Computed values

Calculations on the (102) surface of TlGaI4 (P21/c) with r²SCAN+rVV10 (remark: perhaps lowered by a distortion) yield a surface energy σ of 0.15 J/m^2.
Calculations on a rhombohedral Ba<sub>2</sub>Pt<sub>3</sub>O<sub>8</sub>(0001) slab (R-3m, No. 166) with r2SCAN yield a surface energy σ of 0.60 J/m^2.
With r2SCAN, we obtain for an orthorhombic Hf<sub>2</sub>N<sub>2</sub>Te(001) slab (Immm, No. 71) (remark: may be polar) a surface energy σ of 1.45 J/m^2.
With r²SCAN+rVV10, we obtain for the (12-30) surface of Nb3SeS3 (P63/m) a surface energy σ of 1.01 J/m^2.